Calculated properties

- LaYGe4 in P6/mmm, 2 + 2 superlattice: DFT (PBEsol) V/N 22.1 Å^3/atom